Compound, Space group, System, Theory, Remark, Result
Mg2HgZnS4 (100), I-42m, 5.7 Å slab, HISS+SOC, doubtful: it includes the strain energy of another functional's geometry, surface formation energy 0.96 J/m²
In5AlN4As2, P3m1, "Pb atom occupying an In lattice site (PbIn) (site 1 of 5), substituted fraction x = 1/15", LDA, doubtful: it includes the strain energy of another functional's geometry, substitution energy E_sub 0.65 eV
MgTiN2 (11-20), R-3m, 7.5 Å slab, r2SCAN, -, VBM depth below vacuum 4.22 eV
K3Mn2O8, R-3m, "neutral vacant K site (VK) (6-fold site), 26-atom host supercell, chemical potentials taken from the elemental phases", LDA, doubtful: it includes the strain energy of another functional's geometry, formation energy E_f 4.49 eV
Cd8GaP15, P1, -, HISS, -, calculated width of the largest electronic gap close to EF 1.087 eV; calculated HOMO-LUMO gap 1.087 eV
HfZr3Sb2P2, P3m1, "S atom occupying a P lattice site (SP) (next to 3 Hf and 3 Zr), substituted fraction x = 1/8", HSE06, -, substitution energy E_sub 0.02 eV
La6SnP2Se3, P-1, "S substituting for Se (site 1 of 2), 1 in 9", r2SCAN, -, substitution energy E_sub -0.28 eV
HfRu2FeC, P2/m, "Zr atom occupying a Hf lattice site (ZrHf), substituted fraction x = 1/6", HSE06, -, mean density of states in a window of roughly ±0.4 eV centred on EF 0.238 states/eV per atom
Sr2In3GaS8, P222, -, LDA, doubtful: it includes the strain energy of another functional's geometry, mixing enthalpy with respect to I422 SrIn2S4 and I422 SrGa2S4 7.222 meV/atom
Sr2Cu (010), C2/m, 8.6 Å slab, HSE06, -, WF 2.70 eV
BaPbCl4 (101), P4/mmm, 16.3 Å slab, v2-sregTM, -, E_vac − E_CBM 3.72 eV
Mn2Hg5, -, "(100)-cut slab, thickness: approx. 10 Å", HSE06, -, magnetic moment 1.24 μB per atom
Ga3Al3N5P, Pm, "neutral vacant N site (VN) (site 4 of 5), 24-atom host supercell, chemical potentials taken from the elemental phases", PBEsol, -, formation energy E_f 3.03 eV
IrPTe, Pmn21, "(010) surface, 9.8 Å film", WC, doubtful: it includes the strain energy of another functional's geometry, surface formation energy 1.46 J/m²
LiBeSb, Cmc21, -, LDA, -, calculated width of the largest electronic gap close to EF 0.922 eV; calculated HOMO-LUMO gap 0.922 eV
ZnTeMoO6, P21212, "sheet, 1 layer", r2SCAN+rVV10, -, E_vac − E_CBM 4.77 eV
B2CS, I-42d, "Ga atom occupying a B lattice site (GaB), substituted fraction x = 1/32", HSE06, -, calculated width of the largest electronic gap close to EF 2.133 eV; calculated HOMO-LUMO gap 2.133 eV
ZrVS4, Pc, -, r2SCAN+SOC, -, mean density of states in a window of roughly ±0.4 eV centred on EF 0.218 states/eV per atom; maximum local spin moment 1.405 μ_B; largest single-atom μ_orb (magnitude) 0.018 μ_B
SrCa2CuF8, P-1, -, MS0, -, calculated width of the largest electronic gap close to EF 2.814 eV; calculated HOMO-LUMO gap 2.591 eV
Pt7Ga2Sn (100), I4/mmm, 8.1 Å slab, r2SCAN, -, WF 4.98 eV
SrCuNiP2, I-4m2, "Co atom occupying a Ni lattice site (CoNi), substituted fraction x = 1/5", r2SCAN+rVV10, -, mean density of states in a window of roughly ±0.4 eV centred on EF 0.367 states/eV per atom
Ta3Au (110), P4/mmm, 9.5 Å slab, LDA+SOC, -, WF 4.86 eV
Rb2Cd2SSe2 (110), C2/m, 8.1 Å slab, HSE06, -, average nearest-neighbour interatomic distance 2.731 angstrom; vertical distance between the film's topmost and bottommost nuclei 7.302 angstrom; minimum distance between any two atoms 2.421 angstrom
In4Ga2P3As3, Pm, "neutral Ga antisite on the In site (GaIn) (site 1 of 4), 24-atom host supercell, chemical potentials taken from the elemental phases", PBEsol, -, formation energy E_f -0.30 eV